Calculated properties

With r2SCAN on HSE06 geometries, we obtain for the C(N)–Va(B) complex in h-BN in P63/mmc (at the measured lattice, charge -1, spin 1/2, about C1 symmetry, nucleus: B with 3 N at 1.42 to 1.47 Å, 2.4 Å from the atom with the most spin) (remark: a lower, rearranged state exists) an e²qQ/h for ¹¹B of 3.71 MHz and a N↑ − N↓ in the atom's Voronoi cell of 0.029 electrons.

With r2SCAN+rVV10, we obtain for a 6-atom antimony nucleus on the clean InP(110) surface (lowest flat-lying form) a r_min(Sb-Sb) within the cluster of 2.84 Å, a shortest distance to a surface P atom of 2.53 Å, a net atomic charge summed over the cluster, Bader method of 0.28 e, a Hirshfeld-partitioned net spin moment on the supported cluster of 0.0 μB and a cluster adhesion energy referenced to the unrelaxed gas-phase cluster in its supported shape (positive means bound) of 7.61 eV.

Calculations on the cyclic adsorbate cyclo[C(CH2CH3)(O)CHCCHCH] on an Ir(100) slab with RPBE//rev-vdW-DF2 (remark: the same calculation in rev-vdW-DF2 missed its lab check) yield a formation energy relative to CH4(g), H2O(g) and H2(g) of 8.70 eV.

Calculations on the reaction Cl* + H* → HCl(g) (recombinative desorption) at two bonded surface atoms (Ga-Cl and As-H) on otherwise clean GaAs(111)A-2×2 (1.66 nm² cell) with r2SCAN+rVV10 (remark: this method missed its lab check on barriers) yield a forward reaction barrier, Ea,fwd of 1.12 eV and an energy barrier of the reverse surface reaction, from adsorbed products of 0.27 eV.

Calculations on H_i near SiO2 on polar-face 4H-SiC (model 3) (2.4 Å into the amorphous SiO2 from interface 2, the C face, (000-1), of 4H-SiC against SiO2, bonded to 1 O at charge +1, bonded to 1 O at charge -1) with r2SCAN (remark: one site in one model; includes a wider rearrangement of the stack; its rebonding leaves an atom further out short of a bond; involves a charge that breaks a bond of the interface's own; the H stays a proton, with its electrons on the stack's own atoms; its depth differs with its charge; the same calculation in HSE06 missed its lab check) yield a U_eff (q = 0) of 1.22 eV.

With r2SCAN+rVV10, we obtain for an S vacancy with added N near the interface of amorphous HfO2 on monolayer WS2 (1.5 Å into the monolayer WS2 from interface 1) (remark: one site in one model; the same calculation in HSE06 missed its lab check) an Et − EV (0/-1, ML WS2) of 0.46 eV.

Calculations on Hf0.5Zr0.5O2 in the tetragonal P42/nmc phase with 12.5% cerium substitution on the cation sublattice (clamped to the polar phase's (111) plane at -2% biaxial strain, in its own lowest orientation, one quasi-random Hf14Zr14Ce4O64 cell) with LDA (remark: the same calculation in r2SCAN+rVV10 missed its lab check; the tetragonal cell is distorted, and is tetragonal only on average) yield an energy difference from the polar Pca2_1 film, E − E_film(Pca2_1) of -8.1 meV per formula unit.

Calculations on an O atom (bonded to 1 In and 2 Ga; 3.58 Å from the defect) at an O vacancy holding two H (charge +2; as one H on metal and a hydroxyl; the missing O was bonded to 3 In and 1 Ga; nearest metals In at 2.0 Å, In at 2.2 Å, Ga at 2.4 Å, In at 2.8 Å and In at 3.8 Å) in non-crystalline In-Ga oxide of metal composition In:Ga = 1:1 with r2SCAN (remark: not checked against measurements; a learned potential made the glass; without the cell's charged background, about 0.2 eV higher per unit of positive charge; with the core hole its sign may differ) yield an O 1s binding energy shift in the initial-state approximation, relative to the O mean in the pristine film of 0.13 eV and an initial-state chemical shift of the O 1s XPS binding energy from the same atom's defect-free value of 0.38 eV.

Calculations on the As(Si)–Cl(C) complex in 4H-SiC in P63mc (4H polytype, charge 0, on the Si site with 4 C at 1.89 to 1.90 Å and the C site with 4 Si at 1.88 to 1.90 Å, atom: Cl with 3 Si at 2.18 to 2.60 Å and 1 As at 2.76 Å, part of the defect) with r2SCAN ΔSCF (remark: such values missed their lab check, which had only other elements) yield a Cl 2p BE shift referenced to the chlorine-on-carbon defect with charge +3 of -2.20 eV, an initial-state contribution to the Cl 2p core-level shift relative to substitutional Cl on the C site in charge state +3 of -2.33 eV and a core-hole screening contribution to the Cl 2p binding-energy shift with respect to substitutional Cl_C with charge +3 of 0.13 eV.

Calculations on (V_O + N) near the interface of amorphous SiO2 with overlying monoclinic HfO2(001) (1.5 Å into the monoclinic HfO2 from interface 1) with r2SCAN (remark: one site in one model; shallow levels aren't counted; the defect moves or rebonds away from this site; includes a wider rearrangement of the stack) yield a thermodynamically stable charge state at EF = E_VBM of monoclinic HfO2 of 3 e and a most stable charge state with the Fermi level at the conduction-band minimum of monoclinic HfO2 of -1 e.

Calculations on the reactant complex of the gas-phase abstraction Ru(Me-amd)2(CO)2 + H → Ru(CH3NC(CH3)NCH2)(Me-amd)(CO)2 + H2 (doublet; Me-amd: N,N'-dimethylacetamidinate) with ωB97X-D3(BJ) yield a ΔS(298 K, 1 bar) relative to separated reactants of -57.8 J/(mol K).

With r2SCAN+rVV10, we obtain for an O vacancy near the interface of La-doped HfO2/SiO2 on Si(001) (4.8 Å into the amorphous HfO2 from interface 2, the first interface of SiO2 with HfO2, total charge 0, reaction: the O vacancy + H2 → 2 H on its cations) (remark: one path at one site in one model; the reactants have a lower arrangement; not checked against measurements) a forward activation energy of 0.20 eV and a reaction energy of -2.05 eV.

Calculations on the reaction Sn* + 4 F* + DME(g) → Sn vacancy + SnF4(DME)(g) (DME = 1,2-dimethoxyethane) at a top Sn atom (originally bonded to 5 O and 1 F) on fluorinated (110)-oriented rutile SnO2 with a surface fluorine concentration of 9.3 atoms nm⁻² (1.29 nm² cell) with RPBE//r2SCAN+rVV10 (remark: not checked against measurements; sensitive to the slab's thickness) yield an overall reaction energy, normalized per atom removed of 2.07 eV.

Calculations on Cl migration by the interstitial mechanism in NbC in Fm-3m (at rest Cl takes a site of C and pushes that atom out) with r2SCAN+rVV10 on rescaled r2SCAN geometries (remark: not checked against measurements; the small cell strains the interstitial, raising its energy; the small cell strains the saddle, raising its energy; a lower path may have been missed; reaching this path from the most stable site may cost more) yield a migration barrier for 3D diffusion without ZPE correction of 4.17 eV and an Em for 3D diffusion (incl. r2SCAN ZPE) of 4.17 eV.

With HSE06 (partly with r2SCAN force constants) + T-matrix and Boltzmann transport, we obtain for B(i) in wurtzite ZnO in P63mc (charge +3, no free-carrier scattering, 1e20 defects/cm³, averaged over directions) (remark: the same calculation in r2SCAN missed its lab check on dopants that give free carriers; the defect's scattering is probably a little low; rough, as an atom is too loosely held to be harmonic) a κL reduction at 300 K of 67 % and a thermal resistivity increment ΔW (300 K) of 37 m K/kW.

With r2SCAN+rVV10 on rescaled r2SCAN geometries, we obtain for C at a vacancy trap site in Au in Fm-3m (vacancies in equilibrium, under 1 bar each of CH4 and H2, if no compound forms) (remark: not checked against measurements) a base-10 logarithm of the solid solubility of carbon at 100 °C in atoms per matrix atom of -68.4, a base-10 logarithm of the solid solubility of carbon at 400 °C in atoms per matrix atom of -35.1 and a base-10 logarithm of the solid solubility of carbon at 800 °C in atoms per matrix atom of -19.4.